LAK on r2SCAN geometries gives an O atom (bonded to 2 In and 2 Zn; 3.57 Å from the defect) at an O vacancy (charge 0; the missing O was bonded to 1 In, 1 Ga and 1 Zn; nearest metals Zn at 1.7 Å, In at 1.7 Å, Ga at 2.8 Å, In at 3.1 Å and Ga at 3.3 Å) in a-InGaZnO4 at a low density of 5.24 g/cm³ (remark: such values missed their lab check; a learned potential made the glass) a ¹⁷O NMR quadrupolar coupling parameter C_Q of 3.05 MHz.